DFT results

Crystal  System  Method  Remark  Spin-up minus spin-down electron count in the atom's Voronoi cell [electrons]
β-Ga2O3  iron–sulfur defect pair (FeGa–SO), charge +2, spin 5/2, on the O site with 3 Ga at a mean 1.91 Å and the Ga site with 6 O at a mean 2.00 Å, about C1 symmetry, nucleus: Fe with 5 O at 1.94 to 2.10 Å and 1 S at 2.63 Å, part of the defect and with the most spin  r2SCAN on HSE06 geometries  -  4.125
Si  gold–manganese defect pair (Au_Si–Mn_i), charge -1, spin 5/2, about C3v symmetry, nucleus: Si with 3 Si at 2.33 to 2.39 Å, 1 Au at 2.43 Å and 1 Mn at 2.76 Å, 2.76 Å from the atom with the most spin, mean of 3 alike  DD-PBE0 on HSE06 geometries  sensitive to the k-mesh  0.072